Computed values

1. rhombohedral Bi2SSeTe (R3m, no. 160), 2D slab, 1-layer-thick film: r²SCAN (remark: doubtful) conduction band minimum below the vacuum level 4.92 eV
2. GaInO3 (R-3), (10-11) surface, 8.6 Å film: HSE06@PBE conduction band minimum below the vacuum level 5.04 eV
3. monoclinic Bi3SbTe6 (Cm, no. 8), 2D slab, number of layers: 2: HSE06@PBE conduction band minimum below the vacuum level 4.23 eV
4. cubic boron monoarsenide, (110) surface, 10.1 Å slab: PBE+D3(BJ) conduction band minimum below the vacuum level 4.75 eV